Computed values

According to r2SCAN meta-GGA, Ni6Ga8Si (space group R-3) has a ΔEf of -0.43 eV/atom.